Calculated properties

Formula	Space group	Functional	Result
VRuIrGa	F-43m	v2-sregTM	electronic DOS in a window of about ±0.2 eV centered on the Fermi energy 0.737 states/eV per atom; average Fermi velocity 1.656 10⁵ m/s; spin polarization around the Fermi energy 94.25 %; maximum local spin moment 0.956 μB
orthorhombic TiNbN2 (titanium niobium nitride)	Pmm2	HSE12s	electronic DOS in a window of about ±0.2 eV centered on the Fermi energy 0.465 states/eV per atom; average Fermi velocity 3.333 10⁵ m/s